{"formula": "monoclinic HfO2", "sg": "P21/c", "case": "In on Hf's site next to N on O's site, in its lowest form at each charge", "xc": "DFT-HSE06", "remark": "not checked against measurements", "(3+/+) charge transition level above the VBM [eV]": 1.63, "pressure derivative of the (+3/+1) level position above the valence-band maximum [meV/GPa]": -13, "d(E_C − E_T)/dp, +3/+1 level [meV/GPa]": 14}
{"formula": "MgO", "sg": "Fm-3m", "case": "Na on Mg's site next to Ti on Mg's site, charge +1, atom: Ti with 6 O at 1.93 to 2.04 Å, part of the defect", "xc": "r2SCAN ΔSCF", "remark": "such values missed their lab check, which had only other elements", "ΔE_B(Ti 2p) relative to Ti_Mg (q = +2) [eV]": -0.48, "Ti 2p BE shift due to initial-state effects, relative to the Ti-on-Mg defect at q = +2 [eV]": -0.51, "final-state contribution to the Ti 2p core-level shift relative to Ti on the Mg site in charge state +2 [eV]": 0.03}
{"formula": "adsorbate-free Pt(111)", "case": "O atom (in OH; bonded to H, and to 2 Pt of the surface) of the adsorbed product of the step H2O → OH* + H* (H2O dissociates at a bond to H), adsorbed at an areal density of 0.94/nm²", "xc": "r2SCAN+rVV10", "remark": "the program warned about the relaxation's electronic state; the product may have lower forms", "bond distance R(O–H) [angstrom]": 0.97, "r(O_ads–Pt_surf) [angstrom]": 2.13, "height relative to the topmost heavy atom of the surface before adsorption [angstrom]": 1.6}
{"formula": "γ-InSe (R3m) with Br on 6.25% of the Se sites (1.1×10²¹ cm⁻³)", "case": "bulk layered crystal, periodic array of neutral dopants, site beside 3 In (in its layer's upper half, along z), at the undoped r2SCAN+rVV10 lattice, site symmetry 3m, no spin-orbit coupling", "xc": "r2SCAN on r2SCAN+rVV10 geometries", "remark": "not checked against measurements; another form is close in energy, and other methods may prefer it; a negative gap means that bands overlap; its carriers are neither clearly free nor bound", "computed E_g between filled and empty bands (doped supercell, sampled k-points) [eV]": -0.344}
{"formula": "alpha-quartz silica", "case": "complex of aluminum incorporated on the silicon sublattice and arsenic incorporated on the silicon sublattice, total spin moment of 0 μB in the 0 charge state and 1 μB in the -1 charge state", "xc": "HISS", "remark": "one charge is never the lowest (negative U); this method missed its lab check", "(0/-) charge transition level above the VBM [eV]": 6.53, "(0/-) charge transition level below the CBM [eV]": 2.44}
{"formula": "4H-silicon carbide", "case": "complex of boron incorporated on the silicon sublattice and a missing silicon atom, charge-state-specific ground-state geometry", "xc": "DFT-HSE06", "remark": "the spin is unsure; the pair may not be bound; its two charges lie on unlike sites or axes; not checked against measurements", "CTL (-2/-3) referenced to the valence band edge, cell volume changed hydrostatically by -1.5% [eV]": 2.722, "CTL (-2/-3) referenced to the valence band edge, cell volume changed hydrostatically by +1.5% [eV]": 2.650, "thermodynamic transition level ε(-2/-3) relative to the valence band maximum under -2% biaxial strain in the (001) plane [eV]": 2.606, "thermodynamic transition level ε(-2/-3) relative to the valence band maximum under +2% biaxial strain in the (001) plane [eV]": 2.548, "ε(-2/-3) − E_VBM for the lowest-energy orientation under [100] uniaxial stress at -1% strain [eV]": 2.621, "ε(-2/-3) − E_VBM for the lowest-energy orientation under [100] uniaxial stress at +1% strain [eV]": 2.641}
{"formula": "gas-phase addition of HF to WOCl4 to form W(OH)Cl4F", "xc": "PW6B95-D3(BJ)//ωB97X-D3(BJ)", "remark": "not checked against measurements", "ΔH‡(298 K) relative to separated reactants on the singlet surface [kJ/mol]": 74.2}
{"formula": "Si2H6* dissociation to 2 SiH3* on CoSi(100) (mixed Co/Si termination) with a CO coverage of 3.4 nm⁻²", "case": "lateral cell area: 1.17 nm²", "xc": "optB88-vdW//rev-vdW-DF2", "remark": "the same calculation in rev-vdW-DF2 missed its lab check on clean surfaces' barriers; the clean surface's value is doubtful", "transition-state energy relative to that on the clean surface, both referenced to the gas phase [eV]": -0.07}